{"compound": "Al₄Mg₂Ca₃Si₄P₂", "space_group": "C2/m", "system": "gap: HSE06, wavelength: 365, period: 100, width: 30, height: 150", "method": "Meep, on r2SCAN with the gap of HSE06", "transmission of the wire grid at 365 nm [%]": 58}
{"compound": "SnBi₂S₄", "space_group": "R-3m", "system": "gap: HSE06, wavelength: 365, period: 100, width: 30, height: 150", "method": "an index that was given by hand", "remark": "with an index that was given by hand", "transmission of the wire grid at 365 nm [%]": 58, "refractive index n of the film at 365 nm": 4.02, "k_film(365 nm)": 2.49}
{"compound": "half-Heusler IrTaGe", "system": "gap: HSE06, wavelength: 365, period: 100, width: 30, height: 150", "method": "an index that was given by hand", "remark": "with an index that was given by hand", "transmission of the wire grid at 365 nm [%]": 58, "refractive index n of the film at 365 nm": 4.01, "k_film(365 nm)": 2.44}
{"compound": "MoNbTaSi₆", "space_group": "C222", "method": "Meep, on r2SCAN", "transmission of the wire grid at 365 nm [%]": 58}
{"compound": "TaW2GeSi5", "space_group": "C2", "method": "Meep, on r2SCAN", "transmission of the wire grid at 365 nm [%]": 58}